crystal & symmetry & system & theory & remark & result \\
\hline
K2SrSnTe4 & I-42m & - & r²SCAN & doubtful & direction-averaged optical dielectric constant 5.927; n$_{avg}$ (long-wavelength limit, mean over directions) 2.434 \\
trigonal LuInW$_{2}$O$_{8}$ & P$\bar{3}$m1 & - & GGA-PBEsol & - & direction-averaged optical dielectric constant 3.491; n$_{avg}$ (long-wavelength limit, mean over directions) 1.868; Δn (n$_{e}$ − n$_{o}$) -0.086 \\
triclinic AuInSe$_{2}$ & P1 & - & r²SCAN & - & direction-averaged optical dielectric constant 7.578; n$_{avg}$ (long-wavelength limit, mean over directions) 2.753 \\
monoclinic CaInAlCl$_{2}$F$_{4}$ & C2 & - & GGA-PBEsol & - & direction-averaged optical dielectric constant 2.807; n$_{avg}$ (long-wavelength limit, mean over directions) 1.675 \\
Ca3Al2Te6 & R3 & - & GGA-PBEsol & doubtful & direction-averaged optical dielectric constant 7.410; n$_{avg}$ (long-wavelength limit, mean over directions) 2.722 \\
orthorhombic BaO$_{3}$ & Aea2 & - & HLE16 & - & direction-averaged optical dielectric constant 2.580; n$_{avg}$ (long-wavelength limit, mean over directions) 1.606 \\
tetragonal Cs$_{3}$Au$_{2}$Cl$_{2}$Br$_{3}$ & I4/mmm & - & r2SCAN+D4 & - & direction-averaged optical dielectric constant 3.332; n$_{avg}$ (long-wavelength limit, mean over directions) 1.825 \\
orthorhombic MgCdZnSe$_{3}$ & Imm2 & - & r²SCAN & - & direction-averaged optical dielectric constant 5.593; n$_{avg}$ (long-wavelength limit, mean over directions) 2.365 \\
monoclinic K$_{2}$C$_{4}$N$_{4}$IBr & C2/m & - & GGA-PBEsol & - & direction-averaged optical dielectric constant 2.511; n$_{avg}$ (long-wavelength limit, mean over directions) 1.585 \\
monoclinic Ba$_{3}$SrSn$_{2}$Te$_{6}$ & Cm & - & GGA-PBEsol & - & direction-averaged optical dielectric constant 9.481; n$_{avg}$ (long-wavelength limit, mean over directions) 3.079 \\
tetragonal Ca$_{3}$SbBr$_{2}$Cl & P4/mmm & - & r²SCAN & - & direction-averaged optical dielectric constant 4.407; n$_{avg}$ (long-wavelength limit, mean over directions) 2.099; Δn (n$_{e}$ − n$_{o}$) 0.041 \\
orthorhombic KBa$_{2}$BiO$_{5}$ & Immm & - & r2SCAN+D3(BJ) & - & direction-averaged optical dielectric constant 3.925; n$_{avg}$ (long-wavelength limit, mean over directions) 1.981 \\
tetragonal CsCaBrCl$_{2}$ & P4/mbm & - & GGA-PBEsol & - & direction-averaged optical dielectric constant 2.970; n$_{avg}$ (long-wavelength limit, mean over directions) 1.724; Δn (n$_{e}$ − n$_{o}$) 0.022 \\
monoclinic Mg$_{2}$Cd$_{2}$Hg$_{2}$TeS$_{5}$ & C2 & - & r²SCAN & doubtful & direction-averaged optical dielectric constant 6.075; n$_{avg}$ (long-wavelength limit, mean over directions) 2.465 \\
Na₂TlPSe₄ & I-42m, #121 & at 6 GPa & AK13 & - & direction-averaged optical dielectric constant 5.356; n$_{avg}$ (long-wavelength limit, mean over directions) 2.314; Δn (n$_{e}$ − n$_{o}$) 0.100 \\
Sc2S2Te & Immm & +4.5% biaxial strain in the (100) plane & GGA-PBEsol & doubtful & direction-averaged optical dielectric constant 10.62; n$_{avg}$ (long-wavelength limit, mean over directions) 3.260 \\